First-principles data

- H/Si(111), reaction H(g) + H* → H2(g) (abstraction by a radical) at a surface Si atom, periodic surface cell, 1.15 nm²: r2SCAN+rVV10 ZPE(separated products) − ZPE(separated reactants) 0.06 eV
- two-atom system of uncharged La and Bi in free space, lowest electronic state found, head-on collision, vs. center-of-mass energy: scalar-relativistic CCSD(T) (remark: not checked against measurements) internuclear separation at closest approach for E = 300 eV 1.069 Å, internuclear separation at closest approach for E = 1000 eV 0.797 Å, internuclear separation at closest approach for E = 3000 eV 0.585 Å
- tetragonal YRh2B2C (I4/mmm), DFT-r2SCAN optimised crystal structure: HSE06 + Boltzmann transport with a constant mean free path (remark: not checked against measurements) orbital magnetoresistance with the field perpendicular to the current (three-axis average, field × mean free path = 100 T nm) 0.90 %, orbital magnetoresistance with the field perpendicular to the current (three-axis average, field × mean free path = 1000 T nm) 22 %, orbital Δρ/ρ (B ∥ I, three-axis average, Bℓ = 100 T nm) 0.25 %, orbital Δρ/ρ (B ∥ I, three-axis average, Bℓ = 1000 T nm) 7.8 %
- lone magnesium atom on a free-standing one-layer 1H-TaS2 membrane with one missing S atom in the top face, adsorbed state for incidence from below: rev-vdW-DF2 (remark: the same calculation in r2SCAN+rVV10 missed its lab check) height above the mid-plane of the sheet -2.83 Å
- a-SiO2 with a surface OH coverage of 4.1 per nm², bis(tert-butylimido)bis(dimethylamido)molybdenum adsorbed on a full inhibitor layer of bis(dimethylamino)dimethylsilane (bound by SiMe2(NMe2)2 + H* → SiC4H12N* + C2H7N; 2.1 per nm²), 1.45 nm² surface unit cell, gas-phase pressure of 10 Pa: transition-state theory on rev-vdW-DF2//r2SCAN+rVV10 (remark: not checked against measurements; one patch of a glass that a learned potential made; the slab has a lower form; with estimated vibrations) log₁₀ of the equilibrium fractional surface coverage of the undissociated molecule at 250 °C, reactions excluded -9.7
- CO adsorbed on the hydrogen-terminated Si0.5Ge0.5(100) surface with a (2×1) dimer reconstruction and a single H on each dimer atom, non-dissociative adsorption, θ = 0.82 nm⁻²: RPBE-D3//r2SCAN+rVV10 (remark: not checked against measurements; one random arrangement of the alloy; at best metastable, as a reacted form is lower in r2SCAN+rVV10) adsorption energy, defined as E(adsorbate/surface) − E(surface) − E(free adsorbate) -0.14 eV
- gaseous Al(MeCp)Me2⁺, doublet, cation of: dimethyl(methylcyclopentadienyl)aluminium: ωB97X-D3(BJ) shortest Al–C bond length (central atom to ligand) 1.938 Å, longest Al(center)–C(ligand) distance 2.625 Å, carbon–aluminum–carbon angle 127 °, smallest C-Al-MeCp angle 109 degrees, largest C-Al-MeCp angle 124 degrees
- gas-phase reaction Mg(iPr-amd)2 → Mg(iPr-amd) + iPr-amd, iPr-amd: N,N'-diisopropylacetamidinato: ωB97M(2)//PBE0-D3(BJ) (remark: not checked against measurements) bond strength as the dissociation enthalpy at T = 298 K 438.6 kJ/mol
- reaction Ir(MeCp)* + O* → Ir* + cyclo[C(CH3)(O)CHCHCHCH]* on Ir(111): r2SCAN+rVV10//rev-vdW-DF2 (remark: this method puts whole depositions too far uphill) ΔE_rxn (species adsorbed separately) 1.16 eV
- α-Al2O3 (R-3c), defect pair of a fluorine-on-oxygen substitution and hydrogen at an interstitial site (F(O)–H(i)), charge +1, spin 1/2, about C1 symmetry, nucleus: O with 4 Al at 1.86 to 1.98 Å and 1 H at 2.05 Å, 2.05 Å from the atom with the most spin: DD-PBE0 on HSE06 geometries (remark: this charge is never the stable one) ¹⁷O Fermi contact term -29.6 MHz, uniaxial hyperfine constant b of the oxygen-17 nucleus (A∥ = a + 2b) -7.65 MHz, ¹⁷O quadrupole coupling constant 2.24 MHz, Voronoi spin population of the atom 0.040 electrons
- gas-phase dissociative electron attachment e⁻ + Sn(O)Me2 → SnMe2⁻ + O: ωB97M-V//ωB97X-D3(BJ) (remark: not checked against measurements) thermochemical reaction threshold ΔE(0 K) 2.84 eV
- gaseous PtS, name: platinum monosulfide: B2GP-PLYP-D3(BJ)//ωB97X-D3(BJ) (remark: not checked against measurements) vertical ionization energy 9.40 eV, IE_ad 9.42 eV